Calculated properties

RPBE run on one tungsten adatom on a 1×1 commensurate ruthenium overlayer two atomic layers thick on Pt(111) (remark: not checked against measurements; the added element's arrangement is assumed) finished: hopping barrier along the easiest diffusion direction = 0.586 eV
r2SCAN+rVV10 run on a single Pt adatom on W(110) under 1.5% of biaxial compression (remark: not checked against measurements) finished: hopping barrier along the easiest diffusion direction = 0.677 eV
rev-vdW-DF2 run on a single Ag adatom on TiN(111), with a full layer of NH in the places of the next N (remark: the same calculation in r2SCAN+rVV10 missed its lab check on barriers; an idealized termination) finished: hopping barrier along the easiest diffusion direction = 0.022 eV
rev-vdW-DF2 run on a single Pb adatom on monolayer h-BN (remark: the same calculation in r2SCAN+rVV10 missed its lab check on barriers; the search for paths was incomplete; a saddle lies slightly off the traced path) finished: hopping barrier along the easiest diffusion direction = 0.165 eV
r2SCAN+rVV10 run on a single Hf adatom on Pd(111) (remark: this method missed its lab check on barriers; the slab's magnetism may be an artefact) finished: hopping barrier along the easiest diffusion direction = 0.104 eV
r2SCAN+rVV10 run on a single Co adatom on Ta(110) with Mg in a quarter of its top layer (remark: not checked against measurements; functionals disagree on its spin; the added element's arrangement is assumed) finished: hopping barrier along the easiest diffusion direction = 1.166 eV, adatom–surface atom exchange barrier, Eex = 1.089 eV
GGA-PBEsol run on a single Pt adatom on Cu(111) under 1.5% of biaxial compression (remark: not checked against measurements) finished: hopping barrier along the easiest diffusion direction = 0.042 eV
HSE06//r2SCAN+rVV10 run on single Pd adatom on H-terminated Si(111) (one H per surface Si atom) (remark: the same calculation in r2SCAN+rVV10 missed its lab check on barriers; the adatom is metastable, as it's lower once it enters or rearranges the surface; it lies within the top layers, so is no ordinary adatom; the saddle lies beneath the surface) finished: hopping barrier along the easiest diffusion direction = 0.229 eV
r2SCAN+rVV10 run on Ag adatom/4H-SiC(0001):H (one H on each outermost Si) (remark: this method missed its lab check on barriers; the search for paths was incomplete) finished: hopping barrier along the easiest diffusion direction = 0.019 eV
r2SCAN+rVV10 run on single Ag adatom on 3% biaxially tensile-strained Mo(110) (remark: not checked against measurements) finished: hopping barrier along the easiest diffusion direction = 0.192 eV
GGA-PBEsol run on isolated Bi adatom on single-layer MoTe2 (remark: the same calculation in r2SCAN+rVV10 missed its lab check on barriers; a closer site of lower spin may have been missed) finished: hopping barrier along the easiest diffusion direction = 0.102 eV
GGA-PBEsol run on individual N atom on the (100) surface of Ag (remark: the same calculation in r2SCAN+rVV10 missed its lab check on barriers) finished: hopping barrier along the easiest diffusion direction = 1.099 eV
RPBE run on individual In atom on an uncovered ZrN(100) substrate (remark: the same calculation in r2SCAN+rVV10 missed its lab check on barriers; the program warned about an electronic state) finished: hopping barrier along the easiest diffusion direction = 0.468 eV
rev-vdW-DF2 run on individual S atom on an uncovered InAs(110) substrate (remark: the same calculation in r2SCAN+rVV10 missed its lab check on barriers) finished: hopping barrier along the easiest diffusion direction = 0.819 eV, surface migration energy by the hopping mechanism, second easiest direction = 0.857 eV
rev-vdW-DF2 run on individual Hf atom on an uncovered TaC(100) substrate (remark: the same calculation in r2SCAN+rVV10 missed its lab check on barriers) finished: hopping barrier along the easiest diffusion direction = 0.118 eV
r2SCAN+rVV10 run on individual Mg atom on the (110) surface of Rh (remark: this method missed its lab check on barriers; the slab's magnetism may be an artefact) finished: hopping barrier along the easiest diffusion direction = 0.199 eV, surface migration energy by the hopping mechanism, second easiest direction = 1.139 eV, adatom–surface atom exchange barrier, Eex = 0.718 eV
r2SCAN+rVV10 run on a single Co adatom on Al(111) with Zr in a quarter of its top layer (remark: not checked against measurements; the adatom is metastable, as it's lower once it enters or rearranges the surface; functionals disagree on its spin; the added element's arrangement is assumed) finished: hopping barrier along the easiest diffusion direction = 0.292 eV